Calculated properties

LDA run on Ga₆Al₁₂P₃Si₂As₁₃ (space group P31m, trigonal), pair in the close arrangement (remark: doubtful) finished: net spin magnetic moment per cell = 0.373 μ_B, largest local spin magnetic moment μ_spin = 0.038 μ_B
PBE+D3(BJ) run on MoSSe (space group P-6m2, hexagonal), substitutional phosphorus impurity at the sulfur site, 25% P-doped (remark: doubtful) finished: net spin magnetic moment per cell = 0.145 μ_B, largest local spin magnetic moment μ_spin = 0.093 μ_B
PBE run on ordered Ge₀.₇₅Si₀.₂₅O₂ (space group C2, monoclinic), substitutional antimony impurity at the germanium site (site 2 of 2), substituted fraction x = 1/6 finished: net spin magnetic moment per cell = 1 μ_B, largest local spin magnetic moment μ_spin = 0.475 μ_B
PBEsol run on Cd4MnTe5 (space group I-4), neutral Cd-on-Te antisite (next to 4 Cd), 30-atom cell (remark: doubtful: the moment doesn't fit the electron count, so bands are partly filled on this k-mesh) finished: net spin magnetic moment per cell = 13.25 μ_B, largest local spin magnetic moment μ_spin = 4.087 μ_B
r2SCAN run on Ba₂CoO₄ (space group Pnma, orthorhombic), substitutional platinum impurity at the cobalt site, substituted fraction x = 1/4 (remark: not the ground state; doubtful: the moment doesn't fit the electron count, so bands are partly filled on this k-mesh) finished: net spin magnetic moment per cell = 15.5 μ_B, largest local spin magnetic moment μ_spin = 2.907 μ_B
RPBE run on SrCaF4 (space group P4/mmm), Lu substituting for Ca, 1 in 4 (remark: doubtful) finished: net spin magnetic moment per cell = 0.111 μ_B, largest local spin magnetic moment μ_spin = 0.015 μ_B
PBEsol run on Cu₃In₂AlO₆ (space group C2/m, monoclinic), neutral indium vacancy, calculated in a cell of 36 atoms (remark: doubtful) finished: net spin magnetic moment per cell = 3 μ_B
LDA run on MgCdZn₂O₄ (space group P3m1, trigonal), neutral zinc vacancy (site 4 of 4), calculated in a cell of 48 atoms (remark: doubtful: the moment doesn't fit the electron count, so bands are partly filled on this k-mesh) finished: net spin magnetic moment per cell = 1.528 μ_B, largest local spin magnetic moment μ_spin = 0.280 μ_B
PBE run on InSc₃Al₂N₆ (space group P3m1, trigonal), substitutional mercury impurity at the scandium site (site 2 of 3), substituted fraction x = 1/9 finished: net spin magnetic moment per cell = 1.004 μ_B, largest local spin magnetic moment μ_spin = 0.103 μ_B
HSE06 run on HfPN₃ (space group Amm2, orthorhombic), substitutional germanium impurity at the phosphorus site, substituted fraction x = 1/6 (remark: doubtful) finished: net spin magnetic moment per cell = 0.000 μ_B, largest local spin magnetic moment μ_spin = 0.000 μ_B
r2SCAN run on LuAgV4O12 (space group P-1), neutral V interstitial, 36-atom cell finished: net spin magnetic moment per cell = 5 μ_B, largest local spin magnetic moment μ_spin = 1.015 μ_B
PBE+D3 run on In5P4As (space group Cm), neutral In vacancy (site 5 of 5), 30-atom cell (remark: doubtful: the moment doesn't fit the electron count, so bands are partly filled on this k-mesh) finished: net spin magnetic moment per cell = 0.558 μ_B, largest local spin magnetic moment μ_spin = 0.169 μ_B
r2SCAN run on Tl₄TiSnF₁₂ (space group P-3m1, trigonal), substitutional lead impurity at the thallium site (site 2 of 2), substituted fraction x = 1/8 finished: net spin magnetic moment per cell = 1 μ_B, largest local spin magnetic moment μ_spin = 0.143 μ_B
PBE run on wurtzite MgTe (space group P63mc), Sb substituting for Te, 1 in 18 finished: net spin magnetic moment per cell = 1 μ_B, largest local spin magnetic moment μ_spin = 0.482 μ_B
PBE run on WMoSe₃Te (space group P3m1, trigonal), neutral tungsten vacancy (next to 6 Se), calculated in a cell of 36 atoms finished: net spin magnetic moment per cell = 0.000 μ_B, largest local spin magnetic moment μ_spin = 0.000 μ_B
PBEsol run on rutile TiO2 (space group P42/mnm), neutral Ti vacancy, 24-atom cell (remark: doubtful: the moment doesn't fit the electron count, so bands are partly filled on this k-mesh) finished: net spin magnetic moment per cell = 3.769 μ_B, largest local spin magnetic moment μ_spin = 0.641 μ_B
r2SCAN run on GeSi11 (space group P3m1), neutral Si vacancy (site 9 of 11), 36-atom cell (remark: doubtful) finished: net spin magnetic moment per cell = 0.125 μ_B, largest local spin magnetic moment μ_spin = 0.021 μ_B
r2SCAN run on Mg₂ZnSSe₂ (space group I-4m2, tetragonal), substitutional arsenic impurity at the zinc site, 20% As-doped finished: net spin magnetic moment per cell = 1 μ_B, largest local spin magnetic moment μ_spin = 0.332 μ_B
PBEsol+D3(BJ) run on MgZnGe2O6 (space group R3), neutral Ge vacancy (site 1 of 2), 40-atom cell finished: net spin magnetic moment per cell = 4 μ_B, largest local spin magnetic moment μ_spin = 0.559 μ_B
RPBE run on rutile-type CoF₂, neutral cobalt vacancy, calculated in a cell of 24 atoms finished: net spin magnetic moment per cell = 23 μ_B, largest local spin magnetic moment μ_spin = 2.950 μ_B
PBEsol run on MgRh2O4 (space group I41/amd), Ru substituting for Rh, 1 in 8 finished: net spin magnetic moment per cell = 0.999 μ_B, largest local spin magnetic moment μ_spin = 0.741 μ_B
PBE run on w-BN, neutral nitrogen self-interstitial, calculated in a cell of 36 atoms finished: net spin magnetic moment per cell = 1 μ_B, largest local spin magnetic moment μ_spin = 0.516 μ_B
PBE run on orthorhombic KNbO₃, neutral oxygen vacancy (5-fold site), calculated in a cell of 30 atoms (remark: doubtful: the moment doesn't fit the electron count, so bands are partly filled on this k-mesh) finished: net spin magnetic moment per cell = 0.577 μ_B, largest local spin magnetic moment μ_spin = 0.208 μ_B
PBE run on ZnO (space group F-43m), neutral Zn vacancy, 32-atom cell (remark: doubtful: the moment doesn't fit the electron count, so bands are partly filled on this k-mesh) finished: net spin magnetic moment per cell = 1.414 μ_B, largest local spin magnetic moment μ_spin = 0.167 μ_B
PBEsol run on rocksalt SrTe, substitutional iodine impurity at the tellurium site, substituted fraction x = 1/16 (remark: doubtful) finished: net spin magnetic moment per cell = 0.006 μ_B, largest local spin magnetic moment μ_spin = 0.000 μ_B
PW91 run on Sr₂MgH₆ (space group P-3m1, trigonal), neutral lithium interstitial, calculated in a cell of 27 atoms (remark: doubtful) finished: net spin magnetic moment per cell = 0.368 μ_B, largest local spin magnetic moment μ_spin = 0.017 μ_B
r2SCAN run on willemite-II Si₃N₄, substitutional aluminum impurity at the silicon site, substituted fraction x = 1/12 finished: net spin magnetic moment per cell = 1 μ_B, largest local spin magnetic moment μ_spin = 0.038 μ_B
PBE run on Cs₂HgF₄ (space group I4/mmm, tetragonal), substitutional oxygen impurity at the fluorine site (next to 1 Hg), -1.5% biaxial strain in the (001) plane (indexed on the ordered cell), 1 in 20 finished: net spin magnetic moment per cell = 1 μ_B, largest local spin magnetic moment μ_spin = 0.405 μ_B
PBE+D3(BJ) run on Hg₆Se₅Te (space group P3m1, trigonal), neutral mercury vacancy (site 5 of 6), calculated in a cell of 36 atoms (remark: doubtful) finished: net spin magnetic moment per cell = 0.000 μ_B
PBEsol run on ordered In₀.₄Al₀.₆As (space group Cm, monoclinic), neutral arsenic vacancy (site 4 of 5), calculated in a cell of 30 atoms (remark: doubtful) finished: net spin magnetic moment per cell = 0.094 μ_B, largest local spin magnetic moment μ_spin = 0.012 μ_B
PBEsol run on SnC₃O₈ (space group C2, monoclinic), substitutional gallium impurity at the carbon site (site 1 of 2), substituted fraction x = 1/6 finished: net spin magnetic moment per cell = 1 μ_B, largest local spin magnetic moment μ_spin = 0.295 μ_B
r²SCAN+rVV10 run on LuScSi₂O₇ (space group C2, monoclinic), neutral lutetium self-interstitial, calculated in a cell of 33 atoms finished: net spin magnetic moment per cell = 1 μ_B, largest local spin magnetic moment μ_spin = 0.161 μ_B